r2SCAN+rVV10 shifted to the HSE06 gap gives monoclinic InSb3Se6 (space group P2_1/m) a calculated absorption onset relative to the band gap of 0.04 eV, a photon energy at which the direct absorption coefficient reaches 10 μm⁻¹ of 1.99 eV, an optical absorption coefficient for vertical transitions at a wavelength of 589 nm of 15 per μm and a photovoltaic efficiency limit of a 0.5 μm film from direct optical transitions of 18.8 %.
DFT (r2SCAN) predicts that Cu3Au3Al2 (space group Immm) has a ħω_p of 7.61 eV, an rms band velocity at the Fermi level of 10.7 ×10⁵ m/s, a resistivity–mean free path product (ρλ) of 9.27 ×10⁻¹⁶ Ω m², a plasma frequency along the direction where it is lowest of 6.91 eV, a maximum plasma energy ħω_p of 7.94 eV and an electrical resistivity times electron mean free path (ρ·λ) for transport along the best axis of 8.61 ×10⁻¹⁶ Ω m².
r2SCAN+rVV10 gives triclinic C6H5Cl3KNO5Ru (space group P-1) an average Bader volume per Cl atom of 31.3 Å³.
r2SCAN+rVV10 gives Cs2Te2 (space group Pbam) an energy spacing of the two uppermost valence bands of 0.06 eV.
DFT (r2SCAN) predicts that Ru3Sn2S2 (space group R-3m) has a Ru 4d PDOS at EF (states/eV/Ru atom) of 0.61, a Sn 5s PDOS at EF (states/eV/Sn atom) of 0.022, a Sn 5p PDOS at EF (states/eV/Sn atom) of 0.13 and a S 3p PDOS at EF (states/eV/S atom) of 0.17.
DFT (r2SCAN) predicts that orthorhombic Ca2Pt3Al9 (space group Cmcm) has an optical absorption per unit volume of a small spherical particle in water between 400 and 700 nm of 8.3 μm²/μm³ and an optical absorption per unit volume of a small spherical particle in water between 700 and 1350 nm of 3.6 μm²/μm³.
r2SCAN+rVV10 predicts that orthorhombic HgCdTe2 (space group Pnma) has a formation energy per atom of -0.21 eV/atom.
r2SCAN+rVV10 gives monoclinic C4H16ClN8NpO6 (space group C2/c) a DOS effective mass md* of the conduction band of 26 m_e, an effective density of states in the conduction band at 300 K of 3.4e+21 cm^-3, an E(next same-spin CB) − E(lowest CB) of 0.00 eV, an E_CBM(opposite spin) − E_CBM of 0.18 eV, a density of states effective mass of holes of 32 m_e and an effective density of states in the valence band at 300 K of 4.6e+21 cm^-3.
r2SCAN+U predicts that Ba3Zr2VO9 (space group C2/m) has a TMF of 24 K and a Curie–Weiss temperature of -26 K.
r2SCAN+U+rVV10 predicts that orthorhombic Cu2BCl6 (space group Ibam) has a magnetic moment of 0.00 μ_B/atom.
DFT (r2SCAN) predicts that HfPt6Sb (space group P4/mmm) has an ε′(633 nm) of 15 and an absorptive part ε2 of the complex permittivity for 633 nm light of 29.
DFT (r2SCAN) gives monoclinic Rh3Zn7 (space group C2/m) an average Bader volume per Rh atom of 17.2 Å³ and an average Bader volume per Zn atom of 11.9 Å³.
DFT (r2SCAN) gives monoclinic Ca5Ag5Zn2 (space group C2/m) a formation energy per atom of -0.26 eV/atom.
r2SCAN+rVV10 gives monoclinic Cs4P2Se9 (space group C2/c) an electron band mass of 2.10 m_e.
DFT (r2SCAN) predicts that orthorhombic Ca3Pd5Zn6 (space group Pmmn) has a distance between the nearest palladium and zinc atoms of 2.55 angstrom and a distance between the nearest calcium and palladium atoms of 2.99 angstrom.
DFT (r2SCAN) predicts that Al2O3 (space group Pna21) has an electron band mass of 0.40 m_e.
r2SCAN+rVV10 predicts that monoclinic ZrGeF6 (space group P2/c) has an electron effective mass parallel to the layers of 4.7 m_e, a DOS effective mass md* of the conduction band of 7.7 m_e, an effective density of states in the conduction band at 300 K of 5.4e+20 cm^-3, a splitting between the lowest and second-lowest conduction bands of 0.09 eV, a hole effective mass mh* of 2.7 m_e and an in-plane hole mass of 2.4 m_e.
DFT (r2SCAN) gives Ta8Co (space group I4/mmm) a mean atoms-in-molecules (AIM) charge on Ta of 0.11 e and a mean atoms-in-molecules (AIM) charge on Co of -0.88 e.
r2SCAN+rVV10 predicts that tetragonal Ba2HfTe2S2 (space group I4/mmm) has a distance between the nearest hafnium and sulfur atoms of 2.50 angstrom, a distance between the nearest hafnium and tellurium atoms of 2.91 angstrom and a distance between the nearest barium and sulfur atoms of 3.38 angstrom.
DFT (r2SCAN) predicts that monoclinic SrLa2RhO6 (space group P2_1/c) has a Curie temperature (Tc) of 17 K, a TMF of 23 K, a Curie–Weiss temperature of 23 K, a magnon band width of 22 meV, a spin wave stiffness D of 65 meV Å² and an Aex of 0.18 pJ/m.
r2SCAN+SOC gives rhombohedral Ag2MgHgCl6 (space group R3) a valence-band spin splitting of 7 meV, a valence-band spin-splitting coefficient α of 0.08 eV Å and a conduction-band spin splitting of 0.00 meV.
DFT (r2SCAN) predicts that hexagonal ScZr2Ga6 (space group P6/mmm) has an imaginary part of the interband dielectric function at 0.5 eV of 27, an imaginary part of the interband dielectric function at 0.75 eV of 25, an imaginary part of the interband dielectric function at 1 eV of 29, an imaginary part of the interband dielectric function at 1.25 eV of 30, an imaginary part of the interband dielectric function at 1.5 eV of 24 and an imaginary part of the interband dielectric function at 2 eV of 22.
DFT (r2SCAN) gives orthorhombic K2PtO2 (space group Cmc2_1) an electron band mass of 3.40 m_e.
DFT (r2SCAN) predicts that hexagonal PdBi (space group P6_3/mmc) has a reflectivity (450 nm) of 59 %, a reflectivity (550 nm) of 68 %, a reflectivity (633 nm) of 73 % and a reflectivity (650 nm) of 74 %.